PBEsol run on Cd3MgSSe3 in P3m1, trigonal, -1.5% biaxial strain in the (0001) plane finished: m_h* (harmonic average over directions) = 0.280 m0, energy relative to the unstrained structure = 3.474 meV per atom, ⟨σ_∥⟩ (tension positive) = -1.303 GPa
HLE16 run on Pb3MgS4 in P4/mmm, +2% biaxial strain in the (001) plane finished: m_h* (harmonic average over directions) = 0.253 m0